| compound | symmetry | case | functional | energy relative to the unstrained cell [meV/atom] | uniaxial stress, positive in tension [GPa] |
|---|---|---|---|---|---|
| SrGa2 | P6/mmm | -1.5% uniaxial strain along [1-100] | PET-MAD-S 1.6 (machine-learned potential) | 1.817 | -1.568 |